non-crystalline Ta₂O₅ with 4.7 surface OH groups per square nanometer, reaction [C2H5O]* + Ru(EtCp)2 → EtCp* + [C2H5O]Ru(EtCp) (Ru(EtCp)2 = bis(ethylcyclopentadienyl)ruthenium) at a full inhibitor layer of ethanol (bound by EtOH + OH* → C2H5O* + H2O; 4.7 per nm²), 1.27 nm² slab cell, gas phase at 10 Pa by transition-state theory on optB88-vdW//r2SCAN+rVV10 (remark: not checked against measurements; from a constrained structure, not a true saddle; one patch of a glass that a learned potential made; the products lie above the transition state; the separated products may be too high; the slab has a lower form; with estimated vibrations) -> common logarithm of the net per-site reaction rate in s⁻¹ at 150 °C, competition from other reactions ignored -25.4, common logarithm of the net per-site reaction rate in s⁻¹ at 250 °C, competition from other reactions ignored -20.9, common logarithm of the net per-site reaction rate in s⁻¹ at 350 °C, competition from other reactions ignored -17.9
bare Mo(110), reaction MoO2Br2 → MoO2Br* + Br* at a full inhibitor layer of acetylacetone (enol) (bound by Hacac → C5H7O2* + ½ H2; 3.3 per nm²), 1.54 nm² cell, gas at 10 Pa by transition-state theory on optB88-vdW//r2SCAN+rVV10 (remark: not checked against measurements; from a constrained structure, not a true saddle; the adsorbed precursor is ionized, so this holds only at about one per cell; the inhibitors move aside, over an unknown barrier; the top may be a constrained point on the way into the layer; with estimated vibrations) -> common logarithm of the net per-site reaction rate in s⁻¹ at 250 °C, competition from other reactions ignored -16.0, common logarithm of the net per-site reaction rate in s⁻¹ at 400 °C, competition from other reactions ignored -12.7, common logarithm of the net per-site reaction rate in s⁻¹ at 550 °C, competition from other reactions ignored -10.5
amorphous Si₃N₄ with 4.3 NH₂ and 4.3 NH per 100 Å² of surface, reaction N-H* + HfCl4 → N-HfCl3* + HCl at a full inhibitor layer of butanoic acid (bound by nPrCOOH + NH2* → C4H7O2* + NH3; 4.3 per nm²), 1.16 nm² slab cell, gas phase at 10 Pa by transition-state theory on optB88-vdW//r2SCAN+rVV10 (remark: not checked against measurements; from a constrained structure, not a true saddle; its edge-sharing tetrahedra may be unusually reactive; one patch of a glass that a learned potential made; the slab has a lower form; the true top may be higher; with estimated vibrations) -> common logarithm of the net per-site reaction rate in s⁻¹ at 150 °C, competition from other reactions ignored -4.7, common logarithm of the net per-site reaction rate in s⁻¹ at 250 °C, competition from other reactions ignored -4.1, common logarithm of the net per-site reaction rate in s⁻¹ at 350 °C, competition from other reactions ignored -3.7
methyl-functionalized amorphous SiO₂ representing SiOCH (Si-CH₃ density 2.8 nm⁻², OH density 1.4 nm⁻²) after the surface reaction O-H* + MoOCl₄ → O-MoOCl₃* + HCl, reaction MoOCl3* + H2 → MoHOCl2* + HCl, 1.45 nm² slab cell, gas phase at 10 Pa by transition-state theory on ωB97M-V//r2SCAN+rVV10 (remark: not checked against measurements; one patch of a glass that a learned potential made; the reference surface relaxed to a lower form; the slab may have a lower form) -> common logarithm of the net per-site reaction rate in s⁻¹ at 150 °C, competition from other reactions ignored -12.4, common logarithm of the net per-site reaction rate in s⁻¹ at 250 °C, competition from other reactions ignored -9.6, common logarithm of the net per-site reaction rate in s⁻¹ at 350 °C, competition from other reactions ignored -7.6, common logarithm of the net per-site reaction rate in s⁻¹ at 450 °C, competition from other reactions ignored -6.2